First-principles data

r2SCAN+U run on BaCrP₂O₇ (P1̄) finished: phonon cutoff frequency = 1252 cm-1, highest Γ-point LO phonon wavenumber = 1251 cm-1, DOS-weighted average phonon frequency ω_av = 470 cm-1, Debye temp. (from avg. phonon frequency) = 902 K, largest gap in the vibrational density of states (VDOS) = 125 cm-1, ZPVE = 87.4 meV atom⁻¹